Calculated properties

formula	symmetry	system	method	remark	no-phonon line energy for electron trapping by the defect in charge state +2 [eV]	E_rel (e⁻ capture at q = +2) [eV]	average vibrational quantum for electron capture by a centre of charge +2 [meV]	lower bound on the electron–phonon coupling strength (Huang–Rhys S) for electron capture at defect charge +2	classical NMP barrier (e⁻ capture, initial charge state +2) [eV]	luminescence peak if a centre of charge +2 captures an electron radiatively [eV]
InAsS3	Cmc21	In vacancy	r2SCAN+rVV10 with HSE06 band edges	further charges may be stable	1.00	0.29	34	8.5	0.44	0.71